First-principles data

LAK on r2SCAN geometries run on amorphous InGaZnO4 of low density (5.24 g/cm³), Ga atom (bonded to 4 O at 1.80 to 1.93 Å), defect-free, quenched sample 4 (remark: such values missed their lab check; a learned potential made the glass) finished: nuclear quadrupole coupling constant C_Q of ⁷¹Ga = 24.9 MHz